ordered Hf0.5Ti0.5Pt5 (C2/m, no. 12) was studied in SevenNet-l3i5 (machine-learned potential), where its shear modulus (VRH average) equals 64.54 GPa, its Young's modulus (Voigt–Reuss–Hill average) equals 177.0 GPa, its isotropic Poisson ratio (VRH) equals 0.371, its longitudinal sound velocity vl (polycrystalline) equals 4.067 km s⁻¹, its transverse elastic wave velocity in the polycrystal equals 1.842 km s⁻¹ and its θD from elastic constants equals 246.2 K.
In3GaAs2Sb2 (Pmm2, no. 25) was studied in PET-OMat-S (machine-learned potential), where its shear modulus (VRH average) equals 22.07 GPa, its Young's modulus (Voigt–Reuss–Hill average) equals 56.67 GPa, its isotropic Poisson ratio (VRH) equals 0.284, its empirically estimated Vickers hardness equals 3.333 GPa, its longitudinal sound velocity vl (polycrystalline) equals 3.702 km s⁻¹ and its transverse elastic wave velocity in the polycrystal equals 2.035 km s⁻¹.
CdSbSe2Cl (C2/m, no. 12) (using the CdSbS2Cl cell parameters) was studied in MACE-MPA-0 (machine-learned potential), where its shear modulus (VRH average) equals 16.05 GPa, its Young's modulus (Voigt–Reuss–Hill average) equals 42.58 GPa, its isotropic Poisson ratio (VRH) equals 0.326, its longitudinal sound velocity vl (polycrystalline) equals 3.336 km s⁻¹, its transverse elastic wave velocity in the polycrystal equals 1.694 km s⁻¹ and its θD from elastic constants equals 192.3 K.
Within PET-OMat-S (machine-learned potential), LiCoFeO3 (C2, no. 5) is found to have a shear modulus (VRH average) of 69.70 GPa, a Young's modulus (Voigt–Reuss–Hill average) of 181.1 GPa, a highest Gamma-point phonon wavenumber of the calculated cell of 771.4 1/cm, an isotropic Poisson ratio (VRH) of 0.299, a longitudinal sound velocity vl (polycrystalline) of 6.899 km s⁻¹ and a transverse elastic wave velocity in the polycrystal of 3.695 km s⁻¹.
Within PET-OMat-S (machine-learned potential), CaPtSn (P213) is found to have a shear modulus (VRH average) of 15.40 GPa, a Young's modulus (Voigt–Reuss–Hill average) of 41.48 GPa, a single-crystal elastic constant C11 of 72.43 GPa, a single-crystal elastic constant C12 of 31.49 GPa, a single-crystal elastic constant C44 of 12.71 GPa and an isotropic Poisson ratio (VRH) of 0.347.
Cd2AlNS2 (Cmc21, no. 36) was studied in PET-MAD-S 1.6 (machine-learned potential), where its shear modulus (VRH average) equals 31.86 GPa, its Young's modulus (Voigt–Reuss–Hill average) equals 85.69 GPa, its isotropic Poisson ratio (VRH) equals 0.345, its longitudinal sound velocity vl (polycrystalline) equals 5.296 km s⁻¹, its transverse elastic wave velocity in the polycrystal equals 2.578 km s⁻¹ and its θD from elastic constants equals 322.9 K.
Within PET-MAD-S 1.6 (machine-learned potential), SrPb2SnTe3S (Pm, no. 6) is found to have a shear modulus (VRH average) of 17.75 GPa, a Young's modulus (Voigt–Reuss–Hill average) of 45.20 GPa, an isotropic Poisson ratio (VRH) of 0.273, a longitudinal sound velocity vl (polycrystalline) of 2.985 km s⁻¹, a transverse elastic wave velocity in the polycrystal of 1.667 km s⁻¹ and a θD from elastic constants of 171.1 K.
Within MACE-MPA-0 (machine-learned potential), ordered Ta0.25Nb1.75N (P3m1, no. 156) is found to have a shear modulus (VRH average) of 66.95 GPa, a Young's modulus (Voigt–Reuss–Hill average) of 184.1 GPa, a single-crystal elastic constant C11 of 385.8 GPa, a single-crystal elastic constant C12 of 152.4 GPa, a single-crystal elastic constant C13 of 189.6 GPa and a single-crystal elastic constant C33 of 380.9 GPa.
Within PET-OMAD-S (machine-learned potential), Ag2AlGaSe4 (I-4, no. 82) is found to have a shear modulus (VRH average) of 13.98 GPa, a Young's modulus (Voigt–Reuss–Hill average) of 38.83 GPa, a single-crystal elastic constant C11 of 74.01 GPa, a single-crystal elastic constant C12 of 53.81 GPa, a single-crystal elastic constant C13 of 50.11 GPa and a single-crystal elastic constant C33 of 67.20 GPa.
HfWSiGe (P21/m) was studied in PET-OMat-S (machine-learned potential) (remark: doubtful: it relaxed to a cell whose proportions differ from the given one's by over 8%), where its shear modulus (VRH average) equals 62.35 GPa, its Young's modulus (Voigt–Reuss–Hill average) equals 164.8 GPa, its isotropic Poisson ratio (VRH) equals 0.321, its longitudinal sound velocity vl (polycrystalline) equals 4.501 km s⁻¹, its transverse elastic wave velocity in the polycrystal equals 2.309 km s⁻¹ and its θD from elastic constants equals 302.8 K.
Within DFT (r2SCAN), Y2Co5Sb2 (P4/mmm) (remark: doubtful) is found to have a shear modulus (VRH average) of 21.02 GPa, a Young's modulus (Voigt–Reuss–Hill average) of 58.17 GPa, a single-crystal elastic constant C11 of 138.4 GPa, a single-crystal elastic constant C12 of 68.30 GPa, a single-crystal elastic constant C13 of 57.82 GPa and a single-crystal elastic constant C33 of 111.5 GPa.
Within PET-OMat-S (machine-learned potential), Fe4Pt3Mn (C2/m, no. 12) is found to have a shear modulus (VRH average) of 97.33 GPa, a Young's modulus (Voigt–Reuss–Hill average) of 224.1 GPa, an isotropic Poisson ratio (VRH) of 0.151, a longitudinal sound velocity vl (polycrystalline) of 4.153 km s⁻¹, a transverse elastic wave velocity in the polycrystal of 2.662 km s⁻¹ and a θD from elastic constants of 369.8 K.